DFT results

With r2SCAN meta-GGA, we obtain for Zn4SeTe3 (space group P3m1) a CBM effective mass of 0.14 m₀.
With revTPSS, we obtain for half-Heusler RuZrTe a CBM effective mass of 0.56 m₀.
With DFT (PBEsol), we obtain for SrHN (space group I4mm) a CBM effective mass of 0.29 m₀.
With PBEsol+U, we obtain for CuAl3As2Se2 (space group P-4m2) a CBM effective mass of 0.13 m₀.
With TASK, we obtain for Li2CdBr4 (space group P-42m) a CBM effective mass of 0.49 m₀.
With HISS, we obtain for CuLuOTe (space group P4/nmm) a CBM effective mass of 2.44 m₀.
With r2SCAN meta-GGA, we obtain for MgLiSb (space group P6_3mc) (remark: doubtful) a CBM effective mass of 0.42 m₀.
With r2SCAN meta-GGA, we obtain for RbNaSb2S4 (space group C2) a CBM effective mass of 0.50 m₀.
Calculations on NaSnCl3 (space group Cmc21) with MGGAC yield a CBM effective mass of 0.81 m₀.
Calculations on MgCdZnTe3 (space group P63mc) with r2SCAN meta-GGA yield a CBM effective mass of 0.13 m₀.
Calculations on Ca4BiTeSBr (space group I-4m2) with DFT (PBEsol) (remark: doubtful) yield a CBM effective mass of 0.37 m₀.
Calculations on Ca4O4BrCl3 (space group Cm) with HSE06+D3(BJ) (remark: doubtful) yield a CBM effective mass of 1.27 m₀.
Calculations on Au3PS4 (space group Pmn2_1) with optB88-vdW yield a CBM effective mass of 1.34 m₀.
With HSE06+D3(BJ), we obtain for Cd2Cl3Br (space group Pmm2) a CBM effective mass of 0.34 m₀.
With DFT (PBEsol), we obtain for Mg4Zn2S3Se3 (space group P3m1) a CBM effective mass of 0.18 m₀.
Calculations on HgCs2FBr3 (space group Immm) with DFT-LDA yield a CBM effective mass of 0.47 m₀.
Calculations on W2CrS4Se2 (space group P3m1) with TASK yield a CBM effective mass of 1.48 m₀.
With r2SCAN+rVV10, we obtain for In2CdSiAs4 (space group I-42m) a CBM effective mass of 0.05 m₀.
With r2SCAN+rVV10, we obtain for Ga2Au2S3Se (space group C2) a CBM effective mass of 0.20 m₀.
Calculations on CsRbNa2Se2 (space group P4mm) with OFR2 yield a CBM effective mass of 0.26 m₀.
With r2SCAN meta-GGA, we obtain for AgK2Cs3Sb2 (space group R-3m) a CBM effective mass of 0.21 m₀.
With WC, we obtain for LiLuCaS3 (space group C2/m) a CBM effective mass of 0.37 m₀.
Calculations on elpasolite LuNaCs2Br6 (space group Fm-3m) with DFT (PBEsol) yield a CBM effective mass of 0.30 m₀.
Calculations on PbPtF6 (space group R-3) with r2SCAN+rVV10 yield a CBM effective mass of 1.23 m₀.